According to r2SCAN+rVV10, La6Ge3TeS2 [C2/m] has an average Bader volume of La of 23.8 Å³, an average Bader volume of Ge of 36.4 Å³, an average Bader volume of Te of 40.4 Å³ and an average Bader volume of S of 32.0 Å³.
According to DFT-r2SCAN, orthorhombic Pt3Rh2Ta [Fddd, #70] has an average Bader volume of Ta of 11.9 Å³, an average Bader volume of Rh of 14.2 Å³ and an average Bader volume of Pt of 16.6 Å³.
At the DFT-r2SCAN level, orthorhombic GeNi3 [Pmmn, #59] shows an average Bader volume of Ni of 10.5 Å³ and an average Bader volume of Ge of 12.5 Å³.
According to DFT-r2SCAN, trigonal C2Cr3Ga2Ta [P3m1, #156] has an average Bader volume of Ta of 13.8 Å³, an average Bader volume of Cr of 9.8 Å³, an average Bader volume of Ga of 18.2 Å³ and an average Bader volume of C of 10.4 Å³.